compound; space group; system; functional; result
Ca2Ir2Sn3; C2/m; -; r2SCAN; "CIE L* 74; colour parameter a* 0.00; b* coordinate in CIELAB colour space 3; CIELAB chroma 3"
CrNi2Ir; P4/mmm; -; r2SCAN; "avg. Bader charge (Cr) 0.97 e; avg. Bader charge (Ni) -0.05 e; avg. Bader charge (Ir) -0.87 e"
Sc2PtSe; Cmcm; -; r2SCAN; "Im ε_inter at ħω = 0.5 eV 28; Im ε_inter at ħω = 0.75 eV 13; Im ε_inter at ħω = 1 eV 9.5; Im ε_inter at ħω = 1.25 eV 9.7; Im ε_inter at ħω = 1.5 eV 9.3; Im ε_inter at ħω = 2 eV 9.3"
TaV4B6; Cmmm; -; r2SCAN; "Im ε_inter at ħω = 0.5 eV 75; Im ε_inter at ħω = 0.75 eV 42; Im ε_inter at ħω = 1 eV 34; Im ε_inter at ħω = 1.25 eV 34; Im ε_inter at ħω = 1.5 eV 29; Im ε_inter at ħω = 2 eV 19"
TbFe6Ga6; Immm; -; r2SCAN; "mean Bader atomic volume of terbium 15.8 Å3; mean Bader atomic volume of iron 12.8 Å3; mean Bader atomic volume of gallium 15.4 Å3"
Ca5Pd4Pt; P4/mmm; -; r2SCAN; "elastic stiffness C11 93.4 GPa; elastic stiffness C12 49.0 GPa; elastic stiffness C13 52.1 GPa; elastic stiffness C33 88.1 GPa; elastic stiffness C44 29.0 GPa; elastic stiffness C66 29.7 GPa"
CaAg2In3; Immm; -; r2SCAN; mean atomic volume 23.6 Å³ per atom
La2Pt3Ga2; Cmcm; -; r2SCAN; "Fermi-level DOS projected onto La 5d orbitals (per eV per La atom) 0.59; Fermi-level DOS projected onto La 4f orbitals (per eV per La atom) 0.064; Fermi-level DOS projected onto Pt 5d orbitals (per eV per Pt atom) 0.14; Fermi-level DOS projected onto Ga 4s orbitals (per eV per Ga atom) 0.026; Fermi-level DOS projected onto Ga 4p orbitals (per eV per Ga atom) 0.37"
Ag2RhIn; P4/mmm; -; r2SCAN; "unscreened Drude plasma energy 4.53 eV; smallest principal Drude plasma energy ħω_p 3.44 eV; −Re(ε)/Im(ε) at a wavelength of 633 nm 0.14; solar absorptance αs (opaque) 42 %; visible light transmittance of a 10 nm film 31 %; width of the photon-energy range with hyperbolic dispersion 0.00 eV"
NaHg5; Cmmm; -; r2SCAN; "mean Bader atomic volume of sodium 9.9 Å3; mean Bader atomic volume of mercury 28.1 Å3"
Tl2ThPuSe4; P2/m; -; r2SCAN+rVV10; mean atomic volume 30.4 Å³ per atom
BaLaFeO4; I4mm; -; r2SCAN+U; "G-modulus 61.1 GPa; modulus of elasticity in tension 156 GPa; transverse contraction ratio 0.27; mass per unit volume 6.50 g cm⁻³; bulk modulus −V(∂P/∂V) 112 GPa; universal anisotropy 0.30"
ScMgSn4; I4/mcm; -; r2SCAN; "unscreened Drude plasma energy 4.66 eV; smallest principal Drude plasma energy ħω_p 3.55 eV; first (lowest) plasmon energy 13.62 eV; −Re(ε)/Im(ε) at a wavelength of 633 nm 0.29; solar absorptance αs (opaque) 33 %; visible light transmittance of a 10 nm film 22 %"
Ba2GeTe4; Ama2; -; r2SCAN+rVV10; compression modulus 23 GPa
orthorhombic VPO4; Cmcm; -; r2SCAN+U; "mean Bader atomic volume of vanadium 8.1 Å3; mean Bader atomic volume of phosphorus 2.8 Å3; mean Bader atomic volume of oxygen 13.4 Å3"
VPt2Ag; P4/mmm; -; r2SCAN; "plasma energy 5.06 eV; Fermi-surface rms average of vF 4.57 ×10⁵ m/s; ρλ 9.51 ×10⁻¹⁶ Ω m²; lowest Drude plasma frequency 3.81 eV; highest plasma frequency ωp in any direction 5.59 eV; ρ × λ (best axis) 8.03 ×10⁻¹⁶ Ω m²"
C12H28Cl2CuN4O2; P-1; -; r2SCAN+rVV10; "hole effective mass mh* at 5° to the [111] axis 0.84 m₀; hole effective mass mh* at 4° to the [1−11] axis 10 m₀"
Rb2UI4Cl2; C2/m; -; r2SCAN+U; "energy above hull (E_hull) 13 meV per atom; mass per unit volume 4.41 g cm⁻³"
PdPtAu; P3m1; -; r2SCAN; "CIE L* 86; colour parameter a* 1; b* coordinate in CIELAB colour space 4; CIELAB chroma 4"
Tl3CeU2Se6; C2/m; -; HSE06; calculated E_gap 1.42 eV
Gd2Re2C3; C2/m; 155Gd Mössbauer spectrum; r2SCAN; "Gd isomer shift relative to the SmPd3 source 0.47 mm/s; quadrupole coupling eQV_zz at the Gd site -4.62 mm/s; main component Vzz of the EFG tensor at Gd -10.5 ×10²¹ V/m²; EFG asymmetry parameter η at the Gd site 0.22"
CoPd2Ag; R-3m; -; r2SCAN; "saturation magnetisation μ_0M_s 0.50 T; spin polarisation P(EF) -66 %"
CuFeIO6; Pc; -; r2SCAN; "3d orbital population per Cu atom (occupied states) 9.2; centre of gravity of the occupied Cu 3d states with respect to the top of the valence band -2.49 eV; 3d orbital population per Fe atom (occupied states) 5.7; centre of gravity of the occupied Fe 3d states with respect to the top of the valence band -4.80 eV; 5p orbital population per I atom (occupied states) 1.5; centre of gravity of the occupied I 5p states with respect to the top of the valence band -7.74 eV"
Ag2BiO3; Pnn2; -; r2SCAN; valence-band separation Ev1 − Ev2 0.24 eV